Simulation summary

Task: estimate the r²SCAN result for the XPS Al 2p signal of FeAl [P4/mmm, #123] (reference: aluminium, in space group 225).
Answer: binding energy EB (EF = 0) 72.05 eV, XPS binding energy shift -0.65 eV, core-level shift in the initial-state approximation -1.04 eV and core-hole screening contribution to the binding energy shift 0.39 eV

Q: What does GGA-PBEsol give for LaCoPO [P4/nmm, #129]?
A: The majority-spin plasma energy is 2.7 eV, the majority-spin DOS at EF is 0.18 per eV per atom, the e–ph coupling parameter λ_maj of majority-spin electrons is 0.39, the majority-spin transport electron-phonon coupling constant is 0.46, the minority-spin plasma energy is 1.8 eV and the EPC constant λ for minority-spin electrons is 0.16.

Task: estimate the r²SCAN result for Mg₃SeO₆ [R3̄, #148].
Answer: magnesium phonon band centre 329 cm-1, selenium phonon band centre 344 cm-1 and oxygen phonon band centre 487 cm-1

Q: What does r²SCAN give for Pr₃Sb₅O₁₂ [I4̄3m, #217]?
A: The static k value is 20.

Task: estimate the r2SCAN+SOC result for CaLaBiTe [R3m] (remark: The undoped crystal's own electrons and holes change the coefficient by 10 μV/K or more up to 10¹⁹ per cm³ at 300 K, up to 10¹⁹ at 600 K and up to 10²⁰ at 900 K, and the second set's often at heavier doping and lower temperature too. Those values, of which some even have their sign reversed, hang on the gap, and on giving electrons and holes the same relaxation time. r2SCAN usually makes a gap too narrow. HSE06 gives these bands a gap of 0.14 eV).
Answer: intrinsic S at T = 300 K (DOS scattering model) 56 uV/K, intrinsic S at T = 600 K (DOS scattering model) -5 uV/K and intrinsic S at T = 900 K (DOS scattering model) -32 uV/K

Task: estimate the r²SCAN result for Sr₄PdO₆ [R3̄c, #167].
Answer: high-frequency dielectric constant 4.55, ionic dielectric constant ε_ion 10.0, optical index n 2.13, n_max − n_min 0.048, reflectivity below the band gap 0.131 and electronic part of the polarisability (αel) 21.0 Å³ per formula unit

Task: estimate the r2SCAN+rVV10 result for KHC₂O₄ [P2₁/c, #14].
Answer: potassium phonon band centre 129 cm-1, hydrogen phonon band centre 1553 cm-1, carbon phonon band centre 961 cm-1 and oxygen phonon band centre 497 cm-1

Task: estimate the HSE06+SOC result for electrons in the conduction band of CuGaTeSe [Cc, #9].
Answer: Seebeck coefficient S at T = 600 K and doping concentration 1e+18 cm⁻³ -317 uV/K, Seebeck coefficient S at T = 600 K and doping concentration 1e+19 cm⁻³ -150 uV/K and Seebeck coefficient S at T = 600 K and doping concentration 1e+20 cm⁻³ -99 uV/K

Task: estimate the r²SCAN result for LaAg(CO₃)₂ [C2/c, #15].
Answer: conduction-band Fröhlich electron–phonon coupling constant 3.71, polaron binding energy for electrons 175 meV, electron polaron mass 1.9 m_0, hole Fröhlich coupling constant 14.1 and average energy of the polar longitudinal-optic modes 45 meV

Q: What does r²SCAN give for InAl3P4 [P-43m]?
A: The temperature derivative of the valence band maximum energy at 300 K without thermal expansion is 0.19 meV/K, the fixed-lattice zero-point renormalisation of the valence band edge is 51 meV and the fixed-lattice ΔE_VBM(300 K) is 88 meV.

Task: estimate the r²SCAN result for Ga₂TiO₅ [P2₁, #4].
Answer: frequency of the highest polar LO mode 873 cm-1

Task: estimate the r2SCAN+rVV10 result for CuGeS3 [P21/m] (at 300 K).
Answer: wavenumber below which vibrational modes carry 50% of the heat current 66 cm-1 and wavenumber below which vibrational modes carry 90% of the heat current 130 cm-1

Task: estimate the r²SCAN result for Li2Si2O5 [Ccc2].
Answer: minimum silicon–oxygen bond distance d_min 1.58 Å and minimum lithium–oxygen bond distance d_min 1.93 Å

Task: estimate the r2SCAN+rVV10 result for CH4LiO3P [P21/c].
Answer: formation energy -1.4 eV atom⁻¹

Q: What does r2SCAN and r2SCAN+rVV10 give for ZnC₆H₂O₄N₂·2H₂O [P1̄, #2]?
A: The high-frequency dielectric constant is 2.95, the ionic dielectric constant ε_ion is 1.87, the optical index n is 1.72, the n_max − n_min is 0.401, the reflectivity below the band gap is 0.070 and the electronic part of the polarisability (αel) is 18.0 Å³ per formula unit.

Q: What does r2SCAN+U give for Ni₂ScSbO₆ [R3, #146]?
A: The phonon cutoff frequency is 714 cm-1, the highest zone-centre LO frequency is 711 cm-1, the phonon band centre is 372 cm-1, the ΘD from the first moment of the phonon DOS is 714 K, the maximum phonon gap is 36 cm-1 and the zero-point energy is 69.3 meV atom⁻¹.